First-principles data

formula & system & functional & remark & surface energy (mean of both faces, relative to the crystal and free H2O at 0 K) [J/m2] & energy relative to the bulk monoclinic (P21/c) phase and free H2O at 0 K [meV per cation] & energy of the crystal that it was cut from relative to the bulk monoclinic (P21/c) phase [meV per cation] & energy change from the bare film (per cell, taking up H2O, negative if favorable) [eV] \\
\hline
polar o-phase (Pca21) HfO$_2$ (111) film with 5 layers of metal ions and vacuum on both sides & polar axis c, with 2 H2O taken up on each face and 1 × (H⁺ taken off on the positive face and H⁺ added on the negative face) per 45 Å² cell & LDA on r²SCAN+rVV10 geometries & not checked against measurements & 0.25 & 118.6 & 48.6 & -7.957 \\